Computed values

ordered CuIn₀.₅Ga₀.₅Se₂ (I-4) was studied in DFT (r2SCAN), where its rms displacement at 298 K (Se, c) equals 0.101 Å and its rms displacement at 298 K (Se, perpendicular to c) equals 0.100 Å.